Computed values

InGaZnO₄ (amorphous, low density, 5.24 g/cm³), O atom (bonded to 1 In and 3 Zn; 2.90 Å from the defect) at an O vacancy holding one H (charge -1; as H on metal; the missing O was bonded to 1 In, 1 Ga and 1 Zn; nearest metals Ga at 1.7 Å, Zn at 1.9 Å, Zn at 2.9 Å, In at 3.2 Å and In at 3.6 Å) by HSE06 on r2SCAN geometries (remark: such values missed their lab check; a learned potential made the glass; it may ionize in a larger cell; metals trap two of the electrons, and in HSE06 such forms are almost never as stable as charge +1) -> C_Q(¹⁷O) 2.81 MHz